Calculated properties

NbRu3 (Pmm2) / r2SCAN meta-GGA / electronic density of states near the Fermi level (within about 0.2 eV) 0.981 states/eV per atom / mean carrier speed at the Fermi energy 3.840 10⁵ m/s / direction-averaged ωp 6.037 eV / mean ρ0 × λ over crystal directions 6.877 10⁻¹⁶ Ω m²
SrMgO4 (C2) / PET-MAD-S 1.6 (machine-learned potential) (remark: without LO-TO splitting) / highest Γ-point phonon frequency 871 cm⁻¹